crystal & space group & case & method & result & measured \\
\hline
LiOsF6 & R-3 & wavelength: 193 & HSE06 with independent particles, at long wavelengths & long-wavelength refractive index (HSE06-IPA) 1.60; HSE06 independent-particle birefringence in the long-wavelength limit 0.004 & - \\
Zr3Bi2Sb(0 1 0) slab & Cmcm, #63 & - & r2SCAN+rVV10 & vacuum work function 4.42 eV & - \\
MnTi2S6 & C2/m, #12 & - & r2SCAN+rVV10 & mean atomic volume 19.4 Å^3/atom & - \\
Sr4Te3 & Pm-3m & - & r²SCAN & mean atomic volume 42.2 Å^3/atom & - \\
Ni8Ru & I4/mmm & - & LDA & rigidity modulus 115 GPa; Young's modulus 300 GPa & - \\
Be4TeO7 & F-43m, #216 & - & r²SCAN & volumetric mass density 4.20 g/cm³; formation energy with respect to competing phases -62 meV per atom; cohesive energy (E_coh) 5.47 eV per atom & density = 4.2 g/cm³ (cubic, powder, measured density) \\
CuAl3As2Te2 & P-4m2, #115 & temperature: 300, grain: 20 & Boltzmann equation in PET-MAD, on a structure that the potential relaxed and DFT didn't & mean phonon thermal conductivity κ_ph at 300 K from the Peierls-Boltzmann equation with a learned interatomic potential 14.91 W/m·K; κ_L along the highest-κ_L direction (BTE, MLIP, 300 K) 17.47 W/m·K; smallest principal value of the MLIP-based BTE lattice thermal conductivity tensor at 300 K 9.80 W/m·K; ratio of κ_L along the most conductive direction to that along the least conductive at 300 K (Boltzmann transport, ML interatomic potential) 1.78; directionally averaged lattice thermal conductivity κ_L of the isotopically pure crystal at 300 K from the phonon BTE with an ML potential 15.31 W/m·K; average phonon linewidth as a percentage of frequency at 300 K from a BTE calculation with a machine learning potential (MLP) 0.60 % & - \\
La6ZnSi2 & Immm, #71 & - & revTPSS & formation energy from the elements -0.42 eV per atom & - \\